Q: What does r2SCAN give for the (110) surface of WPd2Ag [P4/mmm] (3.9 Å film)?
A: The density of states within about 0.2 eV of the Fermi energy is 0.690 states/eV per atom.

Q: What does r2SCAN give for MnCo$_{2}$Ga$_{4}$ [P4/mmm, No. 123]?
A: The lattice constant a is 4.015 Å and the unit cell dimension c is 11.68 Å.

Q: What does r2SCAN give for ZrRh$_{5}$Si [P4/mmm, No. 123]?
A: The density of states within about 0.4 eV of the Fermi energy is 0.785 states/eV per atom.

Q: What does r2SCAN give for P substituting for As in La2Pt3As [Fmmm] (1 in 6)?
A: The ΔE$_{sub}$ is -0.37 eV.

Q: What does r2SCAN give for the (11$\bar{2}$0) surface plane of Zr$_{2}$VC [P6$_{3}$/mmc, No. 194] (4.8 Å film) (remark: doubtful)?
A: The surface formation energy is 1.94 J m-2.

Q: What does r2SCAN give for a (001)-oriented film of Hf$_{2}$PtAu (about 13 Å thick (on the ordered crystal's own axes))?
A: The workfunction is 3.09 eV.

Q: What does HSE06+D3 give for a 2D slab of Ga$_{2}$Te$_{5}$ [Cmc2$_{1}$, No. 36] (2 layers) (remark: doubtful)?
A: The CBM depth below vacuum is 3.86 eV.

Q: What does r2SCAN give for the (11$\bar{2}$0) surface plane of Sc$_{4}$Au$_{2}$AgGa [R$\bar{3}$m, No. 166] (7.1 Å film)?
A: The workfunction is 3.82 eV.

Task: estimate the PBEsol result for ZrMo$_{2}$VS$_{8}$ [Imm2, No. 44].
Answer: density of states within about 0.4 eV of the Fermi energy 0.270 states/eV per atom, spin polarization P close to the Fermi level 32.65 % and largest atomic spin magnetic moment 1.087 Bohr magnetons

Q: What does PET-OMat-S (machine-learned potential) give for Co$_{2}$Pd$_{4}$NiPt [Pm, No. 6]?
A: The volume is 13.9 Å³/atom.

Task: estimate the HSE06 result for a neutral missing Sb atom in Hf$_{5}$Co$_{2}$Sb [Fmmm, No. 69] (32-atom cell, from the pure elements) (remark: doubtful: it includes the strain energy of another functional's geometry).
Answer: defect formation enthalpy ΔH$_{f}$ 3.97 eV

Task: estimate the SevenNet-0 (machine-learned potential) result for a neutral missing Zr atom (site 2 of 4) in HfZr$_{4}$NbN$_{6}$ [P3m1, No. 156] (36-atom cell, from the pure elements).
Answer: defect formation enthalpy ΔH$_{f}$ 2.59 eV